{"formula": "SiTa", "sg": "I-4m2", "xc": "DFT (LDA)", "enthalpy of formation [eV atom⁻¹]": 0.11}
{"formula": "Fe3B", "sg": "Cmcm", "xc": "PET-OMat-S (machine-learned potential)", "enthalpy of formation [eV atom⁻¹]": -0.21}
{"formula": "SnGeC14", "sg": "P-4m2", "xc": "SevenNet-l3i5 (machine-learned potential)", "enthalpy of formation [eV atom⁻¹]": 1.02}
{"formula": "SbTaCl8", "sg": "P2", "xc": "PET-OMat-S+D3(BJ) (machine-learned potential)", "enthalpy of formation [eV atom⁻¹]": -1.44}